With PBEsol at r2SCAN's lattice, we obtain for Ga on the Sb site paired with a H interstitial defect (Ga_Sb–H_i) in GaSb-I (-1 charge state, slightly distorted from C3v to Cs) a shortest H–Ga bond length at the defect (64-site supercell, single k-point) of 1.642 Å.